Task: estimate the HSE06 ΔSCF on r2SCAN geometries result for an In atom (neighbours O at 2.07, 2.09, 2.10, 2.11 and 2.33 Å; nearest metal Ga at 2.99 Å; 2.66 Å from the defect) at interstitial H (charge +1; as a hydroxyl; nearest metals Ga at 2.3 Å, In at 2.4 Å, Ga at 2.5 Å, In at 2.7 Å and Ga at 2.8 Å) in In-Ga-O in the amorphous phase (In:Ga at. ratio 1:5) (remark: not checked against measurements; a learned potential made the glass; without the cell's charged background, about 0.2 eV higher per unit of positive charge).
Answer: In 3d XPS binding energy shift vs. the mean over In atoms in the defect-free film -0.12 eV

Q: What does RPBE ΔSCF on r2SCAN+rVV10 geometries give for a C atom (bonded to 2 H, N and C; C-N 1.47 Å, C-C 1.52 Å; one of 2 alike) of intact adsorbed SiH2(NEt2)2 on (2×2)-O_hcp/Ru(0001) at θ_O = 0.25 (adsorbate coverage of 0.57 per nm²) (remark: its lab check passed, but had no case like this; partly dissociated, with a bond stretched by over 18%; at best metastable, as a reacted form is lower; a bond of the surface opens)?
A: The EB(C 1s) (EF = 0, calibrated to one experimental line) is 285.49 eV.

Q: What does optB88-vdW on rev-vdW-DF2 geometries give for an ordered monolayer of the carboxylic acid C7HF5O2 (R-COOH → RCOO* + ½ H2, R = pentafluorophenyl) on bare (111)-oriented iridium surface (remark: this kind of calculation missed its lab check)?
A: The surface coverage that minimizes the energy per molecule (out of 2.62, 3.14 and 3.93) is 3.93 molecules/nm².

Task: estimate the HSE06 on r2SCAN geometries result for an O atom (bonded to 3 Ga at 1.87 to 1.92 Å) in In-Ga-O in the amorphous phase (In:Ga at. ratio 1:2) (defect-free, melt-quenched sample 4) (remark: such values missed their lab check; a learned potential made the glass).
Answer: C_Q(¹⁷O) 5.63 MHz

Task: estimate the RPBE//rev-vdW-DF2 result for the reaction Pt(Cp)* + H* → Pt* + CpH* on Pt(111) (remark: this method puts whole depositions too far uphill).
Answer: ΔE_rxn (species adsorbed separately) 0.81 eV

Task: estimate the HSE06 on r2SCAN geometries result for a Ga atom (bonded to 4 O; 3.82 Å from the defect) at an O vacancy holding two H (charge +2; as one H on metal and a hydroxyl; the missing O was bonded to 2 Ga and 2 Zn; nearest metals Ga at 1.7 Å, Ga at 2.3 Å, Zn at 2.4 Å, Zn at 2.5 Å and Ga at 3.5 Å) in amorphous Ga-Zn oxide (Ga:Zn = 2:1) (remark: such values missed their lab check; a learned potential made the glass).
Answer: gallium-71 quadrupolar coupling C_Q -12.7 MHz

Task: estimate the rev-vdW-DF2//r2SCAN+rVV10 result for the ligand transfer F* + BCl3 → Cl* + BFCl2, which hands Cl to a top La atom (originally bonded to 9 F; already with 1 Cl in place of as many F) on LaF3(0001) (1.33 nm² cell) (remark: not checked against measurements; other bonds change too).
Answer: E_rxn, isolated reactants to isolated products -0.63 eV, final-state energy before desorption, relative to the separated reactants -0.93 eV and E_des of the gaseous product 0.30 eV

Task: estimate the rev-vdW-DF2//r2SCAN+rVV10 result for the reaction Ti(acnac)* + Hacnac(g) → Ti(acnac)2* + H* (on O) (acnac = 4-iminopent-2-en-2-olate) at a top Ti atom (originally bonded to 5 O) on bare anatase TiO2(101) (1.55 nm² cell) (remark: not checked against measurements; a state may be metastable; crowded by its periodic images; the last uptake includes an O atom's return to its site).
Answer: reaction energy of ligand uptake -0.36 eV

Q: What does LAK on r2SCAN geometries give for an O atom (bonded to 1 In, 1 Ga and 2 Zn; 2.19 Å from the defect) at interstitial H (charge +1; as a hydroxyl; nearest metals Zn at 2.4 Å, Ga at 2.6 Å, Zn at 2.6 Å, Zn at 2.7 Å and In at 2.8 Å) in a-In–Ga–Zn–O with cation ratio In:Ga:Zn = 5:1:6 (remark: such values missed their lab check; a learned potential made the glass)?
A: The C_Q(¹⁷O) is -2.96 MHz.

Q: What does HSE give for tellurium on a lattice site neighboring tin on a lattice site (Te_Si–Sn_Si) in diamond cubic Si [Fd-3m, No. 227] (charge +1, spin 1/2, about C3v symmetry, nucleus: Si with 4 Si at 2.35 to 2.36 Å, 3.62 Å from the atom with the most spin, mean of 6 alike) (remark: probably depends on the cell's size)?
A: The Voronoi spin population of the atom is 0.010 electrons, the net s-electron spin within the atom's projector augmented-wave sphere is 0.001 electrons and the d-orbital spin population in the atom's PAW sphere is 0.001 electrons.

Task: estimate the RPBE//r2SCAN+rVV10 result for the reaction Sn(C2H5)* + F* + Zn(C2H5)2(g) → Sn(C2H5)2* + ZnF(C2H5)(g) at a top Sn atom (originally bonded to 5 O and 1 F) on fluorinated rutile SnO2(110), with 9.3 F per nm² (1.29 nm² cell) (remark: not checked against measurements; a state may be metastable; sensitive to the slab's thickness).
Answer: reaction energy of ligand uptake 0.90 eV

Q: What does HSE give for a near-interfacial C_i defect in the SiO2-on-4H-SiC(11-20) structure (1.3 Å into the amorphous SiO2 from interface 2, bonded to 1 C + 1 H + 1 O + 1 Si at charge +2, bonded to 1 O + 2 Si at charge -2) (remark: one site in one model; the defect moves or rebonds away from this site; this method missed its lab check)?
A: The A_iso(C-13) at the site of maximum spin density, q = +1 is 23.0 MHz.